r²SCAN run on Ga3AlP4 [P-43m], interstitial O, an ordered alloy finished: QTAIM charge of the O atom with the defect in the 0 charge state = -1.66 e, QTAIM charge of the O atom with the defect in the -2 charge state = -1.48 e
r²SCAN run on cubic MgZn3Se4 [#215], O substitutional on Se, an ordered alloy finished: QTAIM charge of the O atom with the defect in the 0 charge state = -1.39 e